Task: estimate the vdW-DF3-opt1 result for the (110) tetragonal Cu$_{2}$Ti$_{3}$Hf surface in P4mm, No. 99 (8.4 Å slab).
Answer: computed E$_{g}$ 0.00 eV

Q: What does r2SCAN give for a Pb substitutional on Al in rhombohedral AlInSb$_{2}$ in R3m, No. 160 (sublattice concentration 1/7)?
A: The computed largest energy gap near the Fermi level is 0.235 eV and the computed occupied-unoccupied gap is 0.000 eV.

Task: estimate the r²SCAN+SOC result for a Ca substitutional on Sr (12-fold site) in monoclinic Sr$_{3}$Ba$_{11}$ in C2/m, No. 12 (sublattice concentration 1/6) (remark: doubtful: it includes the strain energy of another functional's geometry).
Answer: substitution energy E$_{sub}$ 0.02 eV

Q: What does r2SCAN give for a Co substitutional on Ni in tetragonal NiIrBaSi$_{2}$ in I$\bar{4}$m2, No. 119 (sublattice concentration 1/5)?
A: The substitution energy E$_{sub}$ is 0.08 eV.

Task: estimate the r²SCAN+D3(BJ) result for trigonal BiGaSe$_{2}$Te in P3m1, No. 156.
Answer: lattice constant a 3.964 Å, cell length c 9.867 Å, calculated density 6.978 g/cm3, mean nearest-neighbour (NN) spacing 2.781 Å and mean separation ⟨d⟩ between bismuth and its 6 closest neighbors 3.024 Å

Task: estimate the MACE-MPA-0 (machine-learned potential) result for FePd3Pt in Cm.
Answer: B$_{0}$ 183 GPa

Task: estimate the SevenNet-l3i5 (machine-learned potential) result for a neutral S vacancy (next to 4 Cd) in Cd7ZnS2Se6 in Pm (32-atom cell, from the pure elements).
Answer: formation energy E$_{f}$ 2.61 eV

Task: estimate the MS-PBEl result for the (0001) surface of Rh2Cu2Zn3 in R-3m (18.1 Å film).
Answer: density of states N(E) averaged over approximately E$_{F}$ ± 0.2 eV 0.523 states/eV per atom

Task: estimate the r2SCAN result for the (110) tetragonal Ga$_{2}$PdMn surface in P4/mmm, No. 123 (3.9 Å slab).
Answer: work function φ 4.57 eV

Q: What does OFR2 give for a neutral Pd-site vacancy in cubic AgPd$_{4}$Sr in F$\bar{4}$3m, No. 216 (24 atoms/cell)?
A: The density of states N(E) averaged over approximately E$_{F}$ ± 0.4 eV is 0.641 states/eV per atom.

Q: What does HSE06 give for a neutral N interstitial in In6GaAlN8 in Pm (32-atom cell)?
A: The computed largest energy gap near the Fermi level is 0.528 eV, the computed occupied-unoccupied gap is 0.528 eV, the M$_{tot}$ per cell is 1 μ_B and the maximum local spin moment is 0.408 μ_B.

Task: estimate the HSE03 result for the (100) orthorhombic NiYGe$_{2}$ surface in Cmcm, No. 63 (6.1 Å slab).
Answer: density of states N(E) averaged over approximately E$_{F}$ ± 0.2 eV 0.700 states/eV per atom

Q: What does r2SCAN give for a (0001) slab of rhombohedral LaYO$_{3}$ (lanthanum yttriate) in R$\bar{3}$, No. 148 (10.2 Å slab)?
A: The electron affinity is 0.56 eV.

Task: estimate the HSE12s result for the (110) tetragonal Zn$_{5}$Ag$_{4}$Pd surface in P4/mmm, No. 123 (8.8 Å slab).
Answer: computed E$_{g}$ 0.00 eV

Q: What does MGGAC give for orthorhombic AlCs$_{2}$H$_{3}$F$_{2}$ in Amm2, No. 38?
A: The CBM effective mass is 0.73 m_e.

Task: estimate the PBEsol result for an As substitutional on Ti in cubic strontium titanium oxide (sublattice concentration 1/8) (remark: doubtful: the cell's symmetry or starting geometry may have kept it from a lower structure).
Answer: computed largest energy gap near the Fermi level 2.084 eV and computed occupied-unoccupied gap 0.000 eV
Experimentally, undoped SrTiO3 (perovskite, Pm-3m) has a band gap of 3.25 eV (indirect).

Q: What does r2SCAN give for a S substitutional on Se (next to 3 Ca and 3 La) in trigonal LaCa$_{2}$Se$_{3}$ in P$\bar{3}$m1, No. 164 (sublattice concentration 1/12)?
A: The density of states N(E) averaged over approximately E$_{F}$ ± 0.4 eV is 0.287 states/eV per atom.

Q: What does r2SCAN give for triclinic Cu$_{11}$Sc$_{13}$B$_{2}$O$_{26}$ in P1, No. 1 (closely spaced dopants)?
A: The minimum distance between the two boron atoms is 3.831 Å.

Q: What does mBJ give for triclinic Ga$_{4}$InBP$_{6}$ in P1, No. 1?
A: The computed largest energy gap near the Fermi level is 1.326 eV and the computed occupied-unoccupied gap is 1.326 eV.

Task: estimate the mTASK result for the (11-20) surface of CaBe2P2 in P-3m1 (9.3 Å film).
Answer: computed E$_{g}$ 2.29 eV

Q: What does r2SCAN give for the (101) tetragonal Cu$_{4}$Ni$_{2}$Sc surface in I4/mmm, No. 139 (7.4 Å slab)?
A: The surface energy γ is 1.94 J/m2.

Q: What does PBEsol give for orthorhombic Ni$_{2}$KSb$_{2}$P$_{2}$ in Immm, No. 71?
A: The min. optical phonon freq. at Γ (imag. as negative) is 60.58 cm⁻¹.

Task: estimate the PBEsol result for Cd substituting for Mn in YMn3Al4O12 in Im-3 (1 in 6) (remark: not the ground state; doubtful).
Answer: computed largest energy gap near the Fermi level 1.173 eV and computed occupied-unoccupied gap 0.000 eV

Task: estimate the r²SCAN+rVV10 result for the (001) surface of BaAu2SiSe4 in I222 (4.1 Å film).
Answer: ionization potential (IP) 5.59 eV

Q: What does PET-MAD-S 1.6 (machine-learned potential) give for monoclinic Ta$_{2}$BaSe$_{2}$S$_{4}$ in Cm, No. 8?
A: The Debye temperature from elastic constants is 186.7 K.

Q: What does r2SCAN give for a neutral K-site vacancy in tetragonal Mg$_{2}$KRbH$_{6}$ in P4/mmm, No. 123 (40 atoms/cell)?
A: The average outward displacement of the defect's nearest neighbors is 0.072 Å and the maximum host-atom displacement is 0.088 Å.

Q: What does PBEsol give for the (010) surface of Sc2V2O7 in C2/m (4.4 Å film)?
A: The magnetization M is 0.18 Bohr magnetons per atom.

Q: What does r2SCAN give for a neutral Sn antisite on the Co site (9-fold site) in hexagonal SnCoHf in P$\bar{6}$2c, No. 190 (36 atoms/cell)?
A: The average outward displacement of the defect's nearest neighbors is 0.180 Å and the maximum host-atom displacement is 0.238 Å.

Task: estimate the r2SCAN result for the (110) monoclinic In$_{2}$Ag$_{2}$AuPd$_{2}$ surface in C2/m, No. 12 (11.3 Å slab).
Answer: mean nearest-neighbour (NN) spacing 2.747 Å, slab thickness between the outermost nuclei 10.37 Å and closest atom–atom distance 2.685 Å

Task: estimate the PET-OMat-S (machine-learned potential) result for a Li substitutional on Zn in trigonal Zn$_{3}$AuRhIrZr$_{3}$ in P3, No. 143 (sublattice concentration 1/9).
Answer: substitution energy E$_{sub}$ 0.41 eV

Q: What does HSE03 give for the (010) triclinic Sn$_{2}$CuLa$_{8}$ surface in P$\bar{1}$, No. 2 (6.4 Å slab)?
A: The computed E$_{g}$ is 0.00 eV.

Task: estimate the r2SCAN result for triclinic NbTa$_{2}$Hf$_{3}$C$_{6}$ in P$\bar{1}$, No. 2.
Answer: lattice constant a 3.211 Å, cell parameter along the b axis 5.580 Å and cell length c 8.498 Å